DFT results

Cs2ZrSeCl4 (space group Immm) by DFT-r2SCAN → volume 38.6 Å³/atom